Calculated properties

Q: What does r²SCAN, with a whole hole give for chrysoberyl (beryllium aluminate) (element: Be, hole: whole)?
A: The first inflection of the Be K edge with a whole hole is 118.2 eV, the first peak of the Be K edge with a whole hole is 118.8 eV, the cross-section at the first peak of the Be K edge with a whole hole is 14.810 Mb and the tallest peak of the Be K edge with a whole hole is 118.8 eV.